Calculated properties

Within r²SCAN, LiAg in P-6m2 (on the lattice of LiPt) is found to have an e-ph resistivity at 300 K (I ∥ c) of 7.399 μΩ cm. Within WC, BP in P63/mmc, No. 194 is found to have an E_form of 0.70 eV/atom. As measured, BP (phase not stated) has a formation enthalpy of -27.6 kcal/mol (298 K, crystalline, fluorine bomb calorimetry).